{"compound": "wurtzite AlN", "space_group": "P6_3mc", "system": "point defect Ag_{Al}, charge -1, spin 1/2, about C3v symmetry, nucleus: Al with 4 N at 1.89 to 1.91 Å, 7.09 Å from the atom with the most spin", "method": "DD-PBE0 on HSE06 geometries", "e²qQ/h of ²⁷Al [MHz]": 1.29, "Voronoi atomic spin population ρ [electrons]": 0.004}